Calculated properties

Task: estimate the r2SCAN result for MgRu6P4 in P-6m2.
Answer: ρλ along the worst axis 26.7 ×10⁻¹⁶ Ω m²

Q: What does r2SCAN give for YMg3Pt2 in Pmc21?
A: The volume is 19.9 Å³/atom.

Q: What does r2SCAN give for La4IrPt2 in C2/m?
A: The Fermi-level DOS including spin-orbit effects is 0.68 per eV per atom and the cohesive energy with SOC is 5.51 eV atom⁻¹.

Task: estimate the r2SCAN+rVV10 result for C11H17N5S2 in P-1.
Answer: first-order pressure coefficient of the electronic gap -31.9 meV/GPa, calculated band gap volume deformation potential 0.38 eV, calculated logarithmic volume derivative of the minimum direct bandgap 0.22 eV and bulk modulus of elasticity 11.9 GPa